With rev-vdW-DF2, we obtain for the band of the antisymmetric Si-O stretch of O bonded to two Si (one mode per cell) at the reacting site after the step O-H* + SiMe3(NMe2) → O-SiMe3* + HNMe2 on α-quartz SiO2(0001) with 9.7 geminal silanols per nm² (1.4 nm² cell) (remark: such values missed their lab check in r2SCAN+rVV10; the product may have lower forms) a harmonic vibrational frequency of 980 cm^-1.